[PBE+D3(BJ)] hexagonal VReS₄ in P6̄m2: DOS near EF (about ±0.2 eV) = 0.895 states/eV per atom
[SCAN] tetragonal Cr₂In in I4/mmm, +5.4% shear strain between [100] and [001]: DOS near EF (about ±0.2 eV) = 0.755 states/eV per atom, average vF = 3.388 10⁵ m/s
[LDA] VWS4 in P-6m2: DOS near EF (about ±0.2 eV) = 0.505 states/eV per atom, highest spin moment of any atom = 0.001 μ_B
[revPBE+D3(BJ)] trigonal Al₃NPSb in P3m1: DOS near EF (about ±0.2 eV) = 0.251 states/eV per atom
[PW91] rhombohedral ordered Ta₀.₅Nb₀.₅C in R3̄m: DOS near EF (about ±0.2 eV) = 0.337 states/eV per atom, average vF = 7.465 10⁵ m/s
[LDA] HfN in P-6m2: DOS near EF (about ±0.2 eV) = 0.719 states/eV per atom, average vF = 3.578 10⁵ m/s, E − E_rocksalt = 408.2 meV atom⁻¹
[optB86b-vdW] B2 TiRu in Pm-3m: DOS near EF (about ±0.2 eV) = 0.262 states/eV per atom, average vF = 7.174 10⁵ m/s
[GGA-PBEsol] hexagonal WMo₂N₃ in P6̄m2: DOS near EF (about ±0.2 eV) = 0.535 states/eV per atom
[revPBE] orthorhombic PtIrGeSi in Pmn2₁: DOS near EF (about ±0.2 eV) = 0.142 states/eV per atom
[r²SCAN] hexagonal MoPI in P6̄m2: DOS near EF (about ±0.2 eV) = 0.537 states/eV per atom, spin polarisation in the vicinity of the Fermi level = 45.14 %, highest spin moment of any atom = 1.714 μ_B
[GGA-PBEsol] cubic LaYTi₂S₆ in Fm3̄m: DOS near EF (about ±0.2 eV) = 0.412 states/eV per atom
[GGA-PBEsol] monoclinic AuInSn in Cm, +1% biaxial strain in the (001) plane: DOS near EF (about ±0.2 eV) = 0.327 states/eV per atom, total energy per atom referenced to zero strain = 1.391 meV atom⁻¹, average in-plane stress (tensile positive) = 0.917 GPa
[PBE+D3(BJ)] trigonal TaWSe₂Te₂ in P3m1: DOS near EF (about ±0.2 eV) = 0.544 states/eV per atom
[GGA-PBE] rhombohedral TaNb₂V₂N₅ in R3m: DOS near EF (about ±0.2 eV) = 0.643 states/eV per atom
[PW91] hexagonal MoP, +1.12% shear strain between [1-100] and [11-20]: DOS near EF (about ±0.2 eV) = 0.406 states/eV per atom, average vF = 6.008 10⁵ m/s
[GGA-PBEsol] monoclinic ordered Hf₀.₂₅Zr₀.₇₅N in C2/m, +0.8% uniaxial strain along [010]: DOS near EF (about ±0.2 eV) = 0.309 states/eV per atom, total energy per atom referenced to zero strain = 0.844 meV atom⁻¹, σ (uniaxial, tension positive) = 2.929 GPa